Computed values

DFT (r2SCAN) predicts that Ir3Zn2Si [No. 65] has an electrons per atom (filled shells, Ir 5d) of 8.3, a band centre from the Fermi level (filled shells, Ir 5d) of -3.29 eV, an electrons per atom (filled shells, Zn 3d) of 10, a band centre from the Fermi level (filled shells, Zn 3d) of -7.42 eV, an electrons per atom (filled shells, Si 3p) of 2.9 and a band centre from the Fermi level (filled shells, Si 3p) of -5.72 eV.

hybrid DFT (HSE06) gives Li2SrAu2Sb2 [No. 166] a theoretical band gap of 0.00 eV.

DFT (r2SCAN) gives Ba6AgP [No. 163] a net magnetic moment of 0.00 μB per atom.

r2SCAN+U+rVV10 predicts that CsVI3 [No. 194] has a field gradient Vzz (Cs) of 2.66 ×10²¹ V/m², a field gradient's asymmetry (Cs) of 0.00, a quadrupole coupling size (Cs) of 0.220 MHz, a highest NQR line (Cs) of 0.047 MHz, a field gradient Vzz (V) of -0.191 ×10²¹ V/m² and a field gradient's asymmetry (V) of 0.03.